Within r2SCAN, a Se substitutional on O (Se_O) in m-HfO2 (on the O site with 3 Hf neighbours at a mean 2.08 Å, net spin 1 μB at charge +3 and 0 μB at charge +2) (remark: it has rearranged away from the named sites; one charge is never the lowest (negative U); such energies were too low in their lab check) is found to have a vertical emission energy if radiative (electron capture at charge +3) of 3.04 eV.